Simulation summary

Crystal; Case; Method; Remark; min. O-Al bond distance [Å]; Distance from O to its farthest bonded Al neighbor [Å]; d(O–W_ads) [Å]
surface-hydroxylated (0001) α-Al2O3 (areal density of bridging OH = 15.3 nm⁻²); "surface O atom (bonded to 2 Al, and to W of the adsorbate; level with the adsorbate-free surface's top heavy atom) beside the adsorbed product of the step O-H* + O-WCl4* → (O)2WCl3* + HCl (earlier: WCl5 binds at O-H and loses Cl as HCl), coverage 0.73 × 10¹⁴ cm⁻²"; r²SCAN+rVV10; the product may have lower forms; 1.84; 1.99; 1.91